Calculated properties

Calculations on Li4Ge9O20 (C2) with HSE yield a theoretical bandgap of 5.1 eV.